DFT-HSE06 run on MoTa₂Ti₆ in P3̄, (112̄0) surface plane, 7.8 Å thick film finished: density of states within about 0.2 eV of the Fermi level = 0.837 states/eV per atom
DFT-r2SCAN run on Nb₁₀Ti in C2/m, (001) surface plane, 18.5 Å thick film finished: density of states within about 0.2 eV of the Fermi level = 1.392 states/eV per atom
DFT-r2SCAN run on Ta4Co5 in I4/mmm finished: density of states within about 0.2 eV of the Fermi level = 0.961 states/eV per atom
DFT-r2SCAN run on Cu₃Pt in I4/mmm, (100) surface plane, 5.6 Å thick film finished: density of states within about 0.2 eV of the Fermi level = 0.334 states/eV per atom